Computed values

1. 4H-silicon carbide, (Hᵢ–Cᵢ) defect complex, 4H polytype, charge 0, spin 1/2, about Cs symmetry, nucleus: C with 4 Si at 1.85 to 1.91 Å, 2.75 Å from the atom with the most spin, mean of 2 alike: r2SCAN on HSE06 geometries spin density integrated over the atom's Voronoi cell 0.030 electrons
2. sinoite (disilicon dinitride oxide), (C_{N}–C_{N}) defect complex, charge +1, spin 1/2, about C1 symmetry, nucleus: C with 3 Si at 1.82 to 1.87 Å, part of the defect and with the most spin: r2SCAN on HSE06 geometries (remark: this charge is never the stable one) spin density integrated over the atom's Voronoi cell 0.624 electrons
3. β-silicon nitride, S_{N}, charge -2, spin 1/2, on the N site with 3 Si at a mean 1.74 Å, about C1 symmetry, nucleus: Si with 4 N at 1.69 to 1.75 Å, 5.46 Å from the atom with the most spin: DD-PBE0 on HSE06 geometries (remark: this charge is never the stable one) spin density integrated over the atom's Voronoi cell 0.005 electrons
4. sapphire (aluminium oxide), As_{Al}, charge -3, spin 1/2, about C1 symmetry, nucleus: As with 2 O at 1.99 to 2.01 Å, part of the defect and with the most spin: r2SCAN on HSE06 geometries (remark: this charge is never the stable one) spin density integrated over the atom's Voronoi cell 0.523 electrons
5. zinc-blende Si₀.₅Ge₀.₅ (F4̄3m), Bᵢ, an ordered alloy, charge 0, spin 1/2, about Cs symmetry, nucleus: Si with 4 Ge at 2.37 to 2.40 Å, 5.5 Å from the atom with the most spin, mean of 2 alike: DD-PBE0 on HSE06 geometries (remark: this charge is never the stable one) spin density integrated over the atom's Voronoi cell 0.014 electrons
6. diamond cubic silicon, Ni_{Si}, charge -1, spin 1/2, about Cs symmetry, nucleus: Si with 4 Si at 2.36 to 2.39 Å, 3.86 Å from the atom with the most spin, mean of 2 alike: DD-PBE0 on HSE06 geometries (remark: not the lowest state that a search found; the ground state is unsure) spin density integrated over the atom's Voronoi cell 0.002 electrons
7. monoclinic zirconium oxide, Fe_{Zr}, charge 0, spin 2, about C1 symmetry, nucleus: Zr with 7 O at 2.04 to 2.27 Å, 3.15 Å from the atom with the most spin: r2SCAN on HSE06 geometries (remark: the ground state is unsure) spin density integrated over the atom's Voronoi cell 0.002 electrons
8. HfSiO₄ (hafnium orthosilicate) (I4₁/amd), v_{Si}, charge -1, spin 1/2, about C1 symmetry, nucleus: Hf with 8 O at 1.97 to 2.40 Å, 3.2 Å from the atom with the most spin: DD-PBE0 on HSE06 geometries spin density integrated over the atom's Voronoi cell -0.001 electrons